| Formula | Case | Theory | Remark | Marcus capture barrier (electron capture at charge +1) [eV] | Marcus capture barrier (hole capture at charge 0) [eV] |
|---|---|---|---|---|---|
| 4H-SiC | carbon vacancy paired with a fluorine substitutional on carbon, h and k C sites, moment 0 μB for q = +1 and 1 μB for q = 0, metastable structure for q = 0 | HSE06 | it has rearranged away from the named sites; such barriers missed their lab check, and real ones can be far lower | 0.05 | 1.88 |